Calculated properties

lithium tetrabromogallate (P21/c)
functional: r2SCAN+rVV10, averaged at 300 K
average effective mass of holes: 4.49 m₀

CsTlI2 (P4/mmm)
functional: r2SCAN+rVV10
density: 5.91 g cm⁻³
cohesive energy per atom: 2.74 eV atom⁻¹

ZrICl (P-6m2), temperature: 300
functional: Boltzmann equation in PET-MAD (on a structure that the potential relaxed and DFT didn't)
MFP below which phonons contribute 50% of κ_lat at 300 K (ML potential, BTE): 45.4 nm

Rb2Sr2W3O12 (R-3m)
functional: r2SCAN, of the electrons alone, at long wavelengths
n: 2.001
double refraction: 0.237

Rb2LiScF6 (P4/mmm)
functional: r2SCAN
enthalpy of formation: -3.5 eV atom⁻¹

AgCu5S4 (P-4)
functional: r2SCAN
mean atomic volume: 16 Å³ per atom

TlBiF4 (C2/m)
functional: the Bethe-Salpeter equation (on r2SCAN's bands)
BSE-calculated electron–hole binding energy of the lowest-lying spin-singlet exciton: 0.750 eV
singlet–triplet energy gap ΔEST: 494.3 meV

Hf4Zr4N (P3m1)
functional: PBEsol, at 300 K with vibrations
mean atomic volume at T = 300 K from the PBEsol functional with lattice vibrations: 20.20 Å³ per atom

magnesium orthotitanate (R3m)
functional: r2SCAN, of the electrons alone, at long wavelengths
n: 1.921
double refraction: 0.077
experiment: Mg2TiO4 (cubic, Fd-3m): refractive index 1.959 (at 589 nm)

Hf3B2N2 (P-6m2)
functional: r2SCAN
density: 12.76 g cm⁻³
cohesive energy per atom: 7.36 eV atom⁻¹
DOS at the Fermi level: 0.203 per eV per atom

MgCrO4 (Cmcm)
functional: r2SCAN+rVV10
density: 3.28 g cm⁻³
energy relative to the most stable decomposition products: -100 meV per atom
cohesive energy per atom: 5.14 eV atom⁻¹

Y3C4Cl2 (C2/m)
functional: r2SCAN+rVV10
enthalpy of formation: -1.1 eV atom⁻¹